ordered Sr$_{0.5}$Ca$_{0.5}$Cu$_2$O$_3$ (space group P2$_1$/m) by r2SCAN → volume 13.1 Å³ per atom
Pt2Pd2Fe5 (space group C2/m) by LDA → N(E) within ~0.2 eV of E$_F$ 0.929 states/eV per atom, DOS spin polarization near E$_F$ -49.76 %, largest local magnetic moment (spin contribution) 2.777 Bohr magnetons
InGa$_3$As$_3$Bi (space group R3m) by MACE-MPA-0 (machine-learned potential) → minimum optical phonon frequency ω$_{min}$ at the Γ point (imaginary modes negative) 23.70 1/cm
CsPbBr$_3$ (space group P4/mbm), (001) biaxial strain, ε = +2.4% by WC → computed minimum direct band gap 1.775 eV
Ga$_4$NP$_3$ (space group P3m1), external pressure of 6 GPa by r2SCAN → ΔV/V -5.246 %
CSe$_2$ (space group Pa-3), external pressure of 0.5 GPa by MS-PBEl → m$_e$* 1.74 m_0
C$_6$H$_8$N$_8$O$_8$ (space group C2/m), external pressure of 6 GPa by LDA → m$_e$* 1.24 m_0
In4Al3As4P3 (space group R3m), at 1.5 GPa by PBEsol → volume 24.2 Å³ per atom
CaGa$_2$Te$_4$ (space group P-42m) by HSEsol → computed band gap 1.16 eV
Li$_2$HgGeS$_3$Se (space group Cm) by HSE06 → m$_e$* 0.22 m_0
TaWO$_5$ (space group C2/c) by SevenNet-0 (machine-learned potential) (remark: without LO-TO splitting) → ω$_{max}$(Γ) 932 1/cm
C$_{22}$H$_{25}$Br$_2$NO$_2$S$_2$Pb (space group P-1) by rVV10 → volumetric mass density 2.012 g/cc, average nearest-neighbor distance 1.224 Å, lattice parameter a 9.216 Å, unit-cell parameter b 9.243 Å, cell parameter along the c axis 15.96 Å, mean Pb-site bond distance (CN = 4) 2.254 Å
Hf2NbFe4Ge4 (space group Immm), spins ferromagnetic by PBEsol → volume 14.4 Å³ per atom
Sc3Zn4Si2 (space group P-62m) by r2SCAN → volume 16.4 Å³ per atom
Co7Rh (space group Imm2) by r2SCAN → N(E) within ~0.2 eV of E$_F$ 0.808 states/eV per atom, DOS spin polarization near E$_F$ -64.44 %, largest local magnetic moment (spin contribution) 1.936 Bohr magnetons
Fe4Co3 (space group I4/mmm) by MEAM (force field) → compression modulus 209 GPa
Rb$_3$ErV$_2$O$_8$ (space group P-3m1) by PET-OMat-S (machine-learned potential) (remark: not the ground state) → volume 18.1 Å³ per atom
SrCdSSe (space group R3m) by HSE06 → heat of formation -1.41 eV atom⁻¹
Pd$_3$In (space group Pm-3m) by HSE12 → N(E) within ~0.2 eV of E$_F$ 0.339 states/eV per atom, mean magnitude of the group velocity on the Fermi surface 7.919 10⁵ m/s
NiAs-type MgTe (space group P63/mmc), +1.5% biaxial strain in the (0001) plane by M06-SX → computed band gap 1.60 eV; vs experimental value: unstrained MgTe (zincblende, F-43m): band gap = 3.4 eV (direct, low temperature)
AlGa4NSb4 (space group R3m) by PET-OMAD-S (machine-learned potential) (remark: without LO-TO splitting) → ω$_{max}$(Γ) 572 1/cm
Zr3IrCo2 (space group P-3m1) by SevenNet-l3i5 (machine-learned potential) (remark: not the ground state; without LO-TO splitting) → ω$_{max}$(Γ) 187 1/cm
BaSr3Ti4O12 (space group Amm2), on the lattice of BaSr3Zr4O12 by LAK (remark: doubtful) → hole effective mass m$_h$* harmonically averaged over directions 1.375 m_0
Co6ZnGe (space group P4/mmm), no spin by r2SCAN → N(E) within ~0.2 eV of E$_F$ 1.662 states/eV per atom, energy relative to the ferromagnetically initialized state 472.3 meV per Co atom